First-principles data

| Compound | Symmetry | Case | Theory | Remark | Result |
|---|---|---|---|---|---|
| an adlayer of cod on Al-terminated θ-CuAl2(001) | - | 1.83 nm² cell, cod: 1,5-cyclooctadiene | optB88-vdW//rev-vdW-DF2 | not checked against measurements; the surface itself rearranges; at best metastable in rev-vdW-DF2; a forced packing, past saturation | E_ads per adsorbate at 4.4 nm⁻² (average, negative = bound) 0.03 eV |
| OH⁻ attack on Si(SiH3)3–Cl (molecular model of silicon after a halogen etch) in water with rupture of the Si–Cl bond | - | 3 further explicit waters, etchant at 1 mol/L, direct path with no adduct | ωB97M-V/SMD//B3LYP-D4 | this method missed its lab check; in ωB97M-V/SMD it lies below a neighboring minimum, so is no barrier from that side | ΔG(TS) vs. isolated reactants at 25 °C (Si–O formation, Si–Cl scission, 2 H transfers) 34.1 kJ mol⁻¹ |
| the gas-phase dissociative electron attachment e⁻ + ZnMe(NHMe) → Zn(NHMe)⁻ + CH3 | - | - | PBE0-D3(BJ)//ωB97X-D3(BJ) | not checked against measurements | reaction threshold energy from thermochemistry at 0 K 1.96 eV |
| a-In–Ga–Zn–O with cation ratio In:Ga:Zn = 4:2:3 | - | Zn atom (bonded to 4 O; 3.83 Å from the defect) at an O vacancy (charge +2; the missing O was bonded to 1 In, 1 Ga and 1 Zn; nearest metals Zn at 2.2 Å, In at 2.2 Å, Ga at 2.3 Å, Zn at 3.3 Å and In at 3.4 Å) | r2SCAN | such values missed their lab check; a learned potential made the glass | ⁶⁷Zn quadrupole coupling constant (C_Q) -18.1 MHz; EFG tensor asymmetry 0.11 |
| amorphous InGaZnO4 with a surface OH density of 6.9 nm⁻² | - | surface Ga atom (bonded to 3 O, and to O of the adsorbate; 1.0 Å below the adsorbate-free surface's top heavy atom) beside adsorbed atomic O, coverage 0.86 per nm² | r2SCAN ΔSCF on r2SCAN+rVV10 geometries | its lab check passed, but had no case like this; one small patch, and a learned potential made the glass; the surface is metastable, as it has a lower form; a bond of the surface opens | gallium 2p3/2 core-electron binding energy shift (ΔCEBE) from the same level in the substrate 0.42 eV; initial-state part of BE(Ga 2p3/2) − BE(substrate Ga 2p3/2) -0.09 eV; final-state term of ΔE_B(Ga 2p3/2) relative to the substrate peak 0.51 eV |
| polar Pca2₁ phase of Hf0.5Zr0.5O2 with 6.25 cat.% Ge | - | (111) film at +2% biaxial strain, one quasi-random Hf15Zr15Ge2O64 cell, single domain, axis 1 the long one and 3 along the polarization as counted from fluorite | r2SCAN+rVV10 | functionals disagree widely | clamped-ion piezoelectric constant e33 0.52 C/m2; e33, ionic part -2.85 C/m2 |
| Si(100)-(2×1), with one H on each dimer atom | - | reaction Si-H* + HfI4 → Si-I* + HfHI3, 1.18 nm² cell, gas at 10 Pa | transition-state theory on HSE06-D3(BJ)//r2SCAN+rVV10 | r2SCAN+rVV10 missed its lab check on sticking probabilities | Arrhenius activation energy of the reaction from the adsorbed state at 250 °C 0.86 eV; decadic logarithm of the rate coefficient in s⁻¹ for reaction out of the adsorbed state at 250 °C 3.8; decadic logarithm of the reverse reaction rate constant, k in s⁻¹, at 250 °C 7.4; log10 of the reactive sticking coefficient at 250 °C -7.5 |
| cubic yttrium(III) oxide | #206 | hafnium-on-yttrium substitution (HfY), in its lowest form at each charge | r2SCAN | not checked against measurements | minimum eigenvalue of the elastic dipole tensor P(q = -1), electron chemical potential at the VBM (positive for a defect that expands the host) -4.9 eV; elastic dipole tensor, middle principal component, q = -1, E_F at VBM, positive if the defect expands the lattice -0.1 eV; P_max(q = -1, E_F = E_VBM), largest eigenvalue of the elastic dipole tensor (positive = expansion) 2.2 eV |
| hydroxylated (-111) surface of monoclinic ZrO2 with 4.5 bridging OH groups per nm² | - | surface Zr atom (bonded to 6 O, and to O of the adsorbate; 1.8 Å below the adsorbate-free surface's top heavy atom) beside reacted MeSO3H (split into CH3O3S (on Zr) and H (on O)), coverage 0.75 per nm² | HSE06 ΔSCF on r2SCAN+rVV10 geometries | its lab check passed, but had no case like this; its calibration, in a metal, may not carry over; other products may be lower; less sure for a transition metal in a compound | E_B(Zr 3d5/2) (adsorbate-free surface E_vac = 0, calibrated to one experimental line) 186.31 eV |
| a-In–Ga–Zn–O with cation ratio In:Ga:Zn = 2:1:1 | - | O atom (bonded to 1 In, 1 Ga and 2 Zn; to 1 In, 1 Ga and 1 Zn without the defect; 3.23 Å from the defect) at an O vacancy holding one H (charge -1; as H on metal; the missing O was bonded to 1 In, 1 Ga and 1 Zn; nearest metals Zn at 1.9 Å, In at 2.2 Å, Ga at 2.4 Å, Ga at 3.0 Å and Ga at 3.4 Å) | r2SCAN | not checked against measurements; a learned potential made the glass; metals trap two of the electrons, and in HSE06 such forms are almost never as stable as charge +1; includes a lasting rearrangement of the glass; without the cell's charged background, about 0.2 eV higher per unit of positive charge; with the core hole its sign may differ | initial-state O 1s core-level shift (CLS) from the mean O binding energy in the defect-free film -0.47 eV; ΔE_B(O 1s, initial state) with respect to the same site in the defect-free cell 0.06 eV |
| a-In–Ga–Zn–O with cation ratio In:Ga:Zn = 2:2:1 | - | O atom (bonded to 2 Ga and 2 Zn; 2.52 Å from the defect) at interstitial H (charge -1; as H on metal; nearest metals Ga at 1.7 Å, Zn at 1.8 Å, Zn at 2.7 Å, Ga at 3.0 Å and Ga at 3.1 Å) | HSE06 on r2SCAN geometries | such values missed their lab check; a learned potential made the glass; usually not the lowest form at this charge | NQCC C_Q for ¹⁷O -2.98 MHz |
| beta-trisilicon tetranitride | - | titanium–vacancy complex (TiSi–VN), charge -3, spin 1, on the N site with 3 Si at a mean 1.74 Å, about Cs symmetry, nucleus: Si with 4 N at 1.67 to 1.74 Å, 4.96 Å from the atom with the most spin, mean of 2 alike | DD-PBE0 on HSE06 geometries | the ground state is unsure | atomic spin population (Voronoi partitioning) 0.005 electrons |
| OH-terminated amorphous Ta2O5 (4.7 OH nm⁻²) | - | reaction O-H* + Hf(MeCp)2Me(OMe) → O-Hf(MeCp)2(OMe)* + CH4 (Hf(MeCp)2Me(OMe) = methoxo(methyl)bis(methylcyclopentadienyl)hafnium), 1.27 nm² cell, gas at 10 Pa | transition-state theory on HSE06-D3(BJ)//r2SCAN+rVV10 | r2SCAN+rVV10 missed its lab check on sticking probabilities; one patch of a glass that a learned potential made; the slab has a lower form | decadic logarithm of the reverse reaction rate constant, k in s⁻¹, at 250 °C -7.8; log10 of the reactive sticking coefficient at 250 °C 0.0 |
| freestanding (112)-oriented tetragonal Hf0.5Zr0.5O2 (P42/nmc) thin film with a thickness of 8 cation layers | - | indexed on a 3.6 × 3.6 × 5.2 Å cell, Hf and Zr in alternate planes, with 3 NH3 taken up on each face per 37 Å² cell | r2SCAN+rVV10 | not checked against measurements | bulk energy difference ΔE, parent phase minus monoclinic (P21/c) phase 94.9 meV per cation |
| antiparallel bilayer HfS2 with AbC AcB stacking | - | sites lettered from the bottom, anions in capitals | LDA | not checked against measurements | spacing of the atomic planes bounding the van der Waals gap 2.891 Å; out-of-plane potential difference (top minus bottom, in vacuum) 70.4 mV; interlayer shear mode of rigid layers 13.2 cm^-1; layer-breathing phonon frequency with the layers treated as rigid 32.7 cm^-1; mean on-site electrostatic potential of the top layer with respect to that of the bottom layer 56.3 mV |
| F dopant at the O site of amorphous In-Zn-O with cation ratio In:Zn = 1:3 | - | at an O site originally bonded to Zn at 1.95 Å, Zn at 2.00 Å, Zn at 2.03 Å, In at 2.05 Å | HSE06 | a learned potential made the glass; not checked against measurements; one site in one model | incorporation energy of ½F2 into the O vacancy (initial charge 0, final charge +1, Fermi energy at the CBM, negative if exothermic) -3.89 eV; incorporation energy of ½F2 into the O vacancy (initial charge +2, final charge +1, Fermi energy at the CBM, negative if exothermic) -4.33 eV |
| SiPh(OMe)3 adsorbed on dried amorphous SiO2, with strained, exposed Si and 1.4 free OH per nm² | - | coverage 0.69 per nm², intact | r2SCAN+rVV10 | one small patch, and a learned potential made the glass; the surface is metastable, as it has a lower form; at best metastable, as a reacted form is lower in r2SCAN+rVV10 | E_def(surface) 1.00 eV; E(adsorbate in adsorbed geometry) − E(relaxed free adsorbate) 0.33 eV; interaction energy between the deformed adsorbate and the deformed surface -3.11 eV; non-local dispersion part of the adsorption energy -0.59 eV |
| amorphous In-Ga oxide (In:Ga = 3:1) | - | O atom (bonded to 3 In; 3.48 Å from the defect) at an O vacancy (charge 0; the missing O was bonded to 2 In and 1 Ga; nearest metals Ga at 1.6 Å, In at 2.2 Å, In at 2.6 Å, Ga at 3.0 Å and In at 3.6 Å) | HSE06 on r2SCAN geometries | such values missed their lab check; a learned potential made the glass | NQCC C_Q for ¹⁷O 5.72 MHz |
| gas-phase dissociation GaMe2(StBu) → GaMe2 + StBu | - | - | r2SCAN-D4//ωB97X-D3(BJ) | not checked against measurements | BDE(0 K) 3.52 eV |
| HfO2/GaN(0001) stack | - | Hf atom (bonded to 4 O at 2.03 to 2.25 Å and 1 N at 2.21 Å; 1.1 Å into the amorphous HfO2 from the interface at the N face (000-1) of GaN) in a stack | HSE06 ΔSCF | atoms' shifts narrowly missed their lab check; one small model of the interface; the frozen core made Hf's shifts 21% too large in test molecules | hafnium 4f binding energy minus its average over the interior of the amorphous HfO2 layer 0.42 eV |
| a free-standing (10-10) film of 7 cation layers cut from α (corundum, R-3c) Ga2O3 | - | indexed on a 5.0 × 5.0 × 13.4 Å cell, bare | one-shot HSE06 on r2SCAN+rVV10 orbitals and geometries | not checked against measurements; the k-mesh can miss a band edge | electron affinity from the bulk CBM, averaged over both surfaces 4.15 eV |
| gas-phase DEA pathway of Mo(CO)4(NH3) with Mo(CO)3(NH3)⁻ as the ionic fragment and CO as the neutral fragment | - | - | r2SCAN-D4//ωB97X-D3(BJ) | not checked against measurements | reaction threshold energy from thermochemistry at 0 K 0.84 eV |
| zinc-blende GeSi | F-43m | Rh on Si's site | HSE06 | - | shortest Rh–Ge separation, defect charge +1 2.41 Å; displacement of Rh from the lattice site in charge state +1 0.09 Å; shortest Rh–Ge separation, defect charge 0 2.38 Å; displacement of Rh from the lattice site in charge state 0 0.07 Å; shortest Rh–Ge separation, defect charge -1 2.32 Å; displacement of Rh from the lattice site in charge state -1 0.31 Å |
| gaseous CF3OCF=CF2 | - | name: perfluoro(methyl vinyl ether) | PBE0-D3(BJ)//ωB97X-D3(BJ) | not checked against measurements | VDE of the anion 2.27 eV |
| clean ruthenium (0001) versus OH-terminated amorphous SiO2 (4.1 OH/nm²) | - | initial uptake of triisobutylaluminium with no inhibitor, precursor at 10 Pa | transition-state theory on optB88-vdW//r2SCAN+rVV10 (no better than guessing on published processes) | r2SCAN+rVV10 missed its lab check on sticking probabilities; first steps on ideal surfaces, not a film's selectivity; one patch of a glass that a learned potential made; the slab has a lower form; this approach missed its lab check on selectivity; uptake on Ru(0001) may be too high | log10[uptake rate on Ru(0001) / uptake rate on SiO2] at 150 °C 0.0; log10[uptake rate on Ru(0001) / uptake rate on SiO2] at 250 °C 0.0; log10[uptake rate on Ru(0001) / uptake rate on SiO2] at 350 °C 0.0 |
| near-interfacial nitrogen vacancy in the Si4O5N2/Si(001) system | - | 1.7 Å into the amorphous Si4O5N2 from interface 1, at a site bonded to 3 Si | HSE06 | one site in one model; a lower state of another sort isn't counted; not converged with the cell's size; this method missed its lab check | Hubbard U of the defect level, U_eff, with q = 0 as the middle charge state -0.97 eV |
| C substituting for Si at the (011) twin boundary in C54 TiSi2 | - | 0.88 solute atoms per nm², with a the shortest axis and c the longest | r2SCAN | not checked against measurements | energy of segregation from the same kind of site in bulk TiSi2 to the most stable site (negative if bound) -0.54 eV |
| gas-phase reaction Al(N(CH3)2)3 → AlH(N(CH3)2)2 + CH3NCH2 | - | - | RPBE//PBE0-D3(BJ) | not checked against measurements | reaction enthalpy Δ_rH at T = 298 K 117.3 kJ mol⁻¹ |
| surface reaction RuF5* + Al* → RuF4* + AlF* on the Al-terminated RuAl(100) surface | - | - | harmonic transition-state theory on RPBE//rev-vdW-DF2 | the saddle is only one stage's, and another may be higher; DFT didn't follow the whole path | log10(k_f/s⁻¹) at 200 °C, per site at unit coverages 7.5; log10(k_f/s⁻¹) at 300 °C, per site at unit coverages 8.4; log10(k_f/s⁻¹) at 400 °C, per site at unit coverages 9.0; log10 k_b (s⁻¹ per site, unit coverages) at 300 °C -7.0 |
| a-In–Ga–Zn–O with cation ratio In:Ga:Zn = 5:1:3 | - | Zn atom (bonded to 4 O; 3.40 Å from the defect) at an O vacancy (charge +2; the missing O was bonded to 1 Ga and 2 Zn; nearest metals Zn at 2.4 Å, Ga at 2.5 Å, Zn at 2.7 Å, Zn at 3.0 Å and Zn at 3.4 Å) | r2SCAN | not checked against measurements; a learned potential made the glass; includes a lasting rearrangement of the glass; without the cell's charged background, about 0.2 eV higher per unit of positive charge; with the core hole its sign may differ | initial-state Zn 1s core-level shift (CLS) from the mean Zn binding energy in the defect-free film 0.01 eV; ΔE_B(Zn 1s, initial state) with respect to the same site in the defect-free cell -0.17 eV |
| the aqueous reaction H2O2 + Ga(OH)2(NH2)(H2O) → Ga(OH)2(ONH2)(H2O) + H2O | - | undissociated molecules at 1 mol/L in pure water, no explicit solvent | LC-ωPBE-D3(BJ)/SMD//B3LYP-D4 | checked against only a few measurements | Gibbs free energy of reaction at 25 °C -78.5 kJ mol⁻¹ |
| Hf3Ge2 | #127 | r2SCAN structure | r2SCAN + Boltzmann transport with a constant relaxation time | this method missed its lab check on Hall coefficients for a constant mean free path; a component's sign depends on the scattering that is assumed | ordinary R_H (B ∥ a, B → 0, 295 K) -0.062 ×10⁻¹⁰ m³/C; normal Hall coefficient at 295 K in a weak magnetic field parallel to c (negative for n-type conduction) 3.86 ×10⁻¹⁰ m³/C; ordinary Hall effect (OHE) coefficient averaged over orientations at 295 K (weak field, negative for electrons) 1.25 ×10⁻¹⁰ m³/C |